Simulation summary

Q: What does r2SCAN give for monoclinic MnSi3P3 [No. 4]?
A: The volume magnetization μ0M is 0.20 T and the spin polarization of the density of states at the Fermi level is -100 %.

Q: What does r²SCAN+U give for cubic Sr2MnFeO6 [No. 225]?
A: The volume magnetization μ0M is 0.76 T and the spin polarization of the density of states at the Fermi level is -21 %.

Task: estimate the r²SCAN+rVV10 result for monoclinic La6Au2NS [No. 14].
Answer: volume magnetization μ0M 0.035 T and spin polarization of the density of states at the Fermi level 9 %

Task: estimate the r2SCAN result for orthorhombic AmPN3 [No. 20].
Answer: volume magnetization μ0M 0.88 T and spin polarization of the density of states at the Fermi level 100 %

Q: What does r2SCAN give for trigonal CaRhTeO6 [No. 163]?
A: The volume magnetization μ0M is 0.10 T.

Task: estimate the r²SCAN+U result for monoclinic Ag2MnCl6 [No. 14].
Answer: volume magnetization μ0M 0.16 T and spin polarization of the density of states at the Fermi level 65 %

Q: What does r²SCAN+U give for CuZnMo2O8 [P1]?
A: The volume magnetization μ0M is 0.068 T.

Task: estimate the r²SCAN+U result for monoclinic Rb2UCl4F2 [No. 12].
Answer: volume magnetization μ0M 0.094 T

Q: What does r2SCAN give for tetragonal LaYCo4P4 [No. 123]?
A: The volume magnetization μ0M is 0.25 T and the spin polarization of the density of states at the Fermi level is 14 %.

Task: estimate the r2SCAN result for tetragonal Sc5InSi2 [No. 140].
Answer: volume magnetization μ0M 0.058 T and spin polarization of the density of states at the Fermi level 8 %

Q: What does r2SCAN give for CuMg3Sn2S8 [Imm2]?
A: The volume magnetization μ0M is 0.040 T and the spin polarization of the density of states at the Fermi level is -82 %.

Task: estimate the r2SCAN result for Sc6AuBi2 [P-62m].
Answer: volume magnetization μ0M 0.29 T and spin polarization of the density of states at the Fermi level 48 %

Task: estimate the r2SCAN result for monoclinic Ni2Ir [No. 12].
Answer: volume magnetization μ0M 0.74 T and spin polarization of the density of states at the Fermi level -29 %

Task: estimate the r²SCAN+rVV10 result for monoclinic Rb3La2CeTe6 [No. 12].
Answer: volume magnetization μ0M 0.024 T

Q: What does r²SCAN+U give for orthorhombic KZrVF7 [No. 52]?
A: The volume magnetization μ0M is 0.25 T.

Q: What does r2SCAN give for orthorhombic CrNiRhPt [No. 47]?
A: The volume magnetization μ0M is 0.32 T and the spin polarization of the density of states at the Fermi level is 79 %.

Task: estimate the r²SCAN+rVV10 result for triclinic CuRe2O8·4H2O [No. 2].
Answer: volume magnetization μ0M 0.047 T

Q: What does r2SCAN give for rhombohedral Ti4SnS8 [No. 166]?
A: The volume magnetization μ0M is 0.049 T and the spin polarization of the density of states at the Fermi level is 26 %.

Q: What does r2SCAN give for PbEuF7 [P21]?
A: The volume magnetization μ0M is 0.48 T.

Task: estimate the r2SCAN result for cubic K2MgNpO6 [No. 225].
Answer: volume magnetization μ0M 0.085 T and spin polarization of the density of states at the Fermi level -100 %

Task: estimate the r2SCAN result for V4Cr5Al [P4/mmm].
Answer: volume magnetization μ0M 0.52 T and spin polarization of the density of states at the Fermi level -67 %

Q: What does r2SCAN give for tetragonal Nb2VGa2 [No. 127]?
A: The volume magnetization μ0M is 0.044 T and the spin polarization of the density of states at the Fermi level is -13 %.

Q: What does r2SCAN give for hexagonal Ti2Fe3Ge [No. 194]?
A: The volume magnetization μ0M is 0.60 T and the spin polarization of the density of states at the Fermi level is 34 %.

Task: estimate the r²SCAN+rVV10 result for tetragonal C8H24FeN2Se10Sn4 [No. 82].
Answer: volume magnetization μ0M 0.063 T